D019 Fe3Ga in P63/mmc was studied in PBEsol, where its average current spin polarisation with electron–phonon scattering alone equals 44 %, its highest spin polarisation of the phonon-limited conductivity along any direction equals 48 %, its magnitude of the average transport spin polarization (electron–phonon scattering only) equals 44 % and its phonon-limited resistivity along the most conductive direction at room temperature equals 28.09 μΩ cm.
Within PBEsol, Ge1 Ni7 in No. 225 is found to have an average current spin polarisation with electron–phonon scattering alone of 63 %, a highest spin polarisation of the phonon-limited conductivity along any direction of 63 %, a magnitude of the average transport spin polarization (electron–phonon scattering only) of 63 % and a phonon-limited resistivity along the most conductive direction at room temperature of 9.25 μΩ cm.
Within PBEsol, Mn2Pd5Zn in Pbam is found to have an average current spin polarisation with electron–phonon scattering alone of 59 %, a highest spin polarisation of the phonon-limited conductivity along any direction of 67 %, a magnitude of the average transport spin polarization (electron–phonon scattering only) of 59 % and a phonon-limited resistivity along the most conductive direction at room temperature of 4.32 μΩ cm.
Within PBEsol, Co1 Fe6 in No. 166 is found to have an average current spin polarisation with electron–phonon scattering alone of 34 %, a highest spin polarisation of the phonon-limited conductivity along any direction of 34 %, a magnitude of the average transport spin polarization (electron–phonon scattering only) of 34 % and a phonon-limited resistivity along the most conductive direction at room temperature of 6.71 μΩ cm.
Within PBEsol, Ga1 Mn3 Pt12 in No. 123 is found to have an average current spin polarisation with electron–phonon scattering alone of 34 %, a highest spin polarisation of the phonon-limited conductivity along any direction of 35 %, a magnitude of the average transport spin polarization (electron–phonon scattering only) of 34 % and a phonon-limited resistivity along the most conductive direction at room temperature of 17.38 μΩ cm.
Within PBEsol, Fe8Ni in I4/mmm is found to have an average current spin polarisation with electron–phonon scattering alone of 76 %, a highest spin polarisation of the phonon-limited conductivity along any direction of 76 %, a magnitude of the average transport spin polarization (electron–phonon scattering only) of 76 % and a phonon-limited resistivity along the most conductive direction at room temperature of 9.14 μΩ cm.